Calculated properties

We ran optPBE-vdW on Co3Ga2 (P4/mmm, no. 123) and found that its largest atomic spin magnetic moment is 1.789 Bohr magnetons.
When RhCoPtAl (Pmmm, no. 47) (up-up-down spin configuration) is calculated with LDA, the largest atomic spin magnetic moment is 1.272 Bohr magnetons and the energy relative to the state initialized with parallel spins is -12.73 meV per Co atom.
We ran PBEsol on Rb3ErV2O8 (P-3m1, no. 164) (remark: not the ground state) and found that its largest atomic spin magnetic moment is 2.885 Bohr magnetons.
We ran optB86b-vdW on Ge2MnSe4 (C2/m) (spins up-up-down) and found that its largest atomic spin magnetic moment is 3.140 Bohr magnetons.
We ran PBEsol+U on Na3Mn2BiO6 (C2/m, no. 12) (15 GPa) and found that its largest atomic spin magnetic moment is 3.604 Bohr magnetons.
When NpNi2Ge2 (P4/mmm, no. 123) (ε_[001] = +1.5%, uniaxial) is calculated with LDA, the largest atomic spin magnetic moment is 3.401 Bohr magnetons.
When C10H2CuF12O4 (P-1, no. 2) (2 GPa) is calculated with optB86b-vdW+U+SOC, the largest atomic spin magnetic moment is 0.653 Bohr magnetons and the maximum on-site orbital magnetic moment (absolute value) is 0.036 Bohr magnetons.
We ran rMS-RPBEl on La4Ga3FeO12 (P-1, no. 2) and found that its largest atomic spin magnetic moment is 4.058 Bohr magnetons.